Calculated properties

When Zn2Sn2P2BiSb (#1) is calculated with rev-vdW-DF2 (remark: doubtful: it includes the strain energy of another functional's geometry), the alloy formation enthalpy from the Cc parent compounds ZnSnPSb and ZnSnPBi is 1.482 meV per atom.